* orthorhombic PbLa3VO8 in Cmcm: r²SCAN shifted to the HSE06 gap refractive index at long wavelengths 2.09, electronic permittivity 4.38, refractive index at 589 nm 2.15, birefringence at long wavelengths 0.018, birefringence at 589 nm 0.026, Abbe number 26